Computed values

r2SCAN meta-GGA predicts that Sr substituting for Ca (11-fold site) in Ca2AuGe2 (C2/m) (1 in 12) has a unit-cell edge length a of 10.80 Å, a b lattice parameter of 4.475 Å, a unit-cell parameter c of 10.90 Å, an average distance from the impurity site to the 11 nearest atoms of 3.260 Å and a lattice volume change on a per-atom basis of 1.916 %.

HSE06 hybrid DFT predicts that Cd₂ZnS₃ (P6₃mc) has a computed E_g of 2.4 eV.

HSE06 hybrid DFT predicts that Cd at the Ag position (CdAg) in KAgSe (P4/nmm) (1 in 8) has a computed largest eigenvalue gap in the neighborhood of the Fermi level of 1.234 eV and a computed highest occupied to lowest unoccupied eigenvalue gap of 0.000 eV.

HSE06 hybrid DFT predicts that Cs₂LiAgBr₂Cl₂ (Pmm2) has a volume per atom of 33 Å3/atom.

HSEsol gives TaPd2 (I4/mmm) a computed E_g of 0.0 eV.

HSE06 hybrid DFT gives Pt at the Cu position (PtCu) in chalcopyrite-type CuPN₂ (1 in 8) a substitutional energy of 2.7 eV.

DFT-LDA predicts that a neutral Te interstitial in Hg4ZnSeTe4 (I-4) (30-atom cell, from the pure elements) (remark: doubtful: it includes the strain energy of another functional's geometry) has a formation energy of 1.4 eV.

optB88-vdW predicts that a (100)-oriented BaInP surface (Pnma) (11.4 Å film) has an electronic density of states near the Fermi level (within about 0.2 eV) of 0.440 states/eV per atom.